First-principles data

According to HISS, the point defect Ni_Ru (site 1 of 2) in TiTaRu2 (Cmmm) (substituted fraction x = 1/12) has a density of states N(E) averaged over approximately E_F ± 0.4 eV of 0.301 states/eV per atom. According to HSE06, a (10-10)-oriented Sc3RuGa2Al3 surface (P-62m) (11.4 Å thick film) has a density of states N(E) averaged over approximately E_F ± 0.2 eV of 0.471 states/eV per atom.